DFT results

[HSE06 hybrid DFT] Al-Cu-Ni compound Al27Cu2Ni16 (space group Cm, no. 8), middle pair: density of states N(E) averaged over approximately E_F ± 0.4 eV = 0.201 states/eV per atom
[TASK] BaRuZnP, (100) film, about 8 Å thick (on the ordered crystal's own axes), with Os for the outermost Ru: density of states N(E) averaged over approximately E_F ± 0.2 eV = 0.430 states/eV per atom
[GGA-PBEsol] Sr3RhN3 (strontium rhodium nitride) (space group P63/m, no. 176), (0001) slab, 10.5 Å thick: electron work function = 2.9 eV
[HSE06+D3(BJ)] 2H-WSe2 (space group P63/mmc): calculated widest DOS gap near the Fermi level E_F = 1.205 eV, calculated HOMO-LUMO gap = 1.205 eV [lab value: band gap 1.16 eV (single crystal, indirect, photocurrent spectroscopy)]
[HSE06 hybrid DFT] Y2ScNiCu2Al3 (space group Amm2): density of states N(E) averaged over approximately E_F ± 0.4 eV = 0.555 states/eV per atom
[optPBE-vdW] SrMgGe (strontium magnesium germanide) (space group Pnma, no. 62), (100) slab, 15.5 Å thick: electron work function = 4.2 eV
[GGA-PBEsol] Li2MgSnSe3S (space group Pc, no. 7): orientationally averaged effective hole mass (harmonic average) = 0.570 m_e, formation energy referenced to the Pc phases of Li2MgSnS4 and Li2MgSnSe4 = -1.596 meV atom⁻¹
[SevenNet-l3i5 (machine-learned potential)] Ir-Ni-Cu-Au compound Ir2Ni10Cu3Au (space group Pmmm, no. 47): E_form = 0.1 eV per atom
[LAK] Ca3Hf2ZrAs6 (space group C2/m), neutral Hf vacancy, 36-atom cell: density of states N(E) averaged over approximately E_F ± 0.4 eV = 0.287 states/eV per atom
[r²SCAN+SOC] CuSn2Sb3 (space group Cc), In substituting for Sn (site 2 of 2), 1 in 12: density of states N(E) averaged over approximately E_F ± 0.4 eV = 0.172 states/eV per atom
[GGA-PBEsol] Na2H4BO4Cl (space group P4/nmm), Te substituting for Cl, 1 in 4: net magnetic moment of the simulation cell (spin only) = 1 Bohr magnetons, maximum site-projected spin moment = 0.332 Bohr magnetons
[HSE06 hybrid DFT] silicon carbide (space group P3m1, no. 156), zinc substituting for silicon (Zn_Si) (site 4 of 5), 1 out of 20: calculated HOMO-LUMO gap = 0.000 eV